Simulation summary

Task: estimate the DFT-r2SCAN result for BaNiC in I4/mmm.
Answer: mass per unit volume 5.44 g/cm^3, decomposition energy ΔE$_d$ (compound minus competing phases) 127 meV per atom, energy of cohesion 4.76 eV/atom and D(E$_F$) 0.10 per eV per atom

Task: estimate the DFT-r2SCAN result for WHfBaO$_6$ in P-1, no. 2.
Answer: mass per unit volume 7.52 g/cm^3 and energy of cohesion 6.84 eV/atom

Task: estimate the r2SCAN+U result for MnCo$_3$O$_4$ in Pmn2$_1$, no. 31.
Answer: mass per unit volume 5.01 g/cm^3 and decomposition energy ΔE$_d$ (compound minus competing phases) 8 meV per atom

Task: estimate the DFT-r2SCAN result for Ba2Ni3Ir5 in Pmc21.
Answer: mass per unit volume 11.33 g/cm^3, decomposition energy ΔE$_d$ (compound minus competing phases) 82 meV per atom, energy of cohesion 5.51 eV/atom and D(E$_F$) 0.62 per eV per atom

Task: estimate the DFT-r2SCAN result for AgNaF$_2$ in P3m1, no. 156.
Answer: mass per unit volume 4.99 g/cm^3, decomposition energy ΔE$_d$ (compound minus competing phases) 34 meV per atom and energy of cohesion 3.45 eV/atom

Task: estimate the r2SCAN+rVV10 result for ZrAs$_2$O$_5$ in P1, no. 1.
Answer: mass per unit volume 5.16 g/cm^3 and energy of cohesion 5.43 eV/atom

Task: estimate the DFT-r2SCAN result for NbInO$_3$ in Cc, no. 9.
Answer: mass per unit volume 5.64 g/cm^3, decomposition energy ΔE$_d$ (compound minus competing phases) 52 meV per atom and energy of cohesion 5.77 eV/atom

Task: estimate the r2SCAN+rVV10 result for AlLiHO in P2/m, no. 10.
Answer: mass per unit volume 1.87 g/cm^3, decomposition energy ΔE$_d$ (compound minus competing phases) 153 meV per atom and energy of cohesion 4.14 eV/atom

Q: What does DFT-r2SCAN give for In$_5$Mn$_7$Ta$_8$ in P-4m2, no. 115?
A: The mass per unit volume is 11.73 g/cm^3, the decomposition energy ΔE$_d$ (compound minus competing phases) is 30 meV per atom, the energy of cohesion is 4.97 eV/atom and the D(E$_F$) is 0.28 per eV per atom.

Task: estimate the DFT-r2SCAN result for Sc$_3$LaSi$_3$ in P2$_1$/c, no. 14.
Answer: mass per unit volume 4.02 g/cm^3, decomposition energy ΔE$_d$ (compound minus competing phases) 39 meV per atom, energy of cohesion 5.08 eV/atom and D(E$_F$) 0.73 per eV per atom

As measured, N2O4 (solid, Im-3) has a density of 1.979 g/cm³ (78 K).
Task: estimate the rev-vdW-DF2 result for monoclinic N$_2$O$_4$ in P2$_1$/c, no. 14.
Answer: mass per unit volume 1.91 g/cm^3 and decomposition energy ΔE$_d$ (compound minus competing phases) -92 meV per atom

Q: What does DFT-r2SCAN give for Ir$_8$Fe in I4/mmm, no. 139?
A: The mass per unit volume is 20.98 g/cm^3, the decomposition energy ΔE$_d$ (compound minus competing phases) is 38 meV per atom, the energy of cohesion is 6.88 eV/atom and the D(E$_F$) is 0.87 per eV per atom.